[r2SCAN] monoclinic Dy2 Nb3 Si4 [P21/c]: density ρ = 7.36 g/cm^3, E_hull (compound itself excluded from the hull) = -76 meV/atom, electronic density of states at the Fermi level N(EF) = 0.46 per eV per atom
[r2SCAN+rVV10] orthorhombic La3 Pt1 Sn1 [Pnma]: density ρ = 7.89 g/cm^3, E_hull (compound itself excluded from the hull) = 19 meV/atom, crystal binding energy relative to isolated atoms = 5.41 eV atom⁻¹, electronic density of states at the Fermi level N(EF) = 0.80 per eV per atom
[r2SCAN+rVV10] NaCHN4·H2O [Pmma]: density ρ = 1.82 g/cm^3, E_hull (compound itself excluded from the hull) = 197 meV/atom, crystal binding energy relative to isolated atoms = 4.21 eV atom⁻¹
[r2SCAN] triclinic Al8 Be8 N24 Si7 V1 [P1]: density ρ = 3.31 g/cm^3, E_hull (compound itself excluded from the hull) = 57 meV/atom, crystal binding energy relative to isolated atoms = 5.81 eV atom⁻¹